Computed values

Task: estimate the ωB97X-D3(BJ) result for gaseous SiH2Et2⁺ (doublet, cation of: diethylsilane).
Answer: H-Si-H angle 115 degrees

Q: What does ωB97X-D3(BJ) give for gaseous SiH2FBr⁻ (doublet, anion of: bromofluorosilane)?
A: The H-Si-H angle is 109 degrees.